DFT results

## low-density amorphous InGaZnO4 (4.75 g/cm³), O atom (bonded to 1 In, 1 Ga and 1 Zn; 3.29 Å from the defect) at interstitial H (charge -1; as a hydroxyl; nearest metals Zn at 2.6 Å, In at 2.7 Å, Ga at 2.7 Å, Zn at 2.8 Å and Ga at 2.9 Å)
HSE06 on r2SCAN geometries results
remark: such values missed their lab check; a learned potential made the glass; metals trap two of the electrons, and in HSE06 such forms are almost never as stable as charge +1; includes a lasting rearrangement of the glass
quadrupole coupling C_Q of ¹⁷O: 5.33 MHz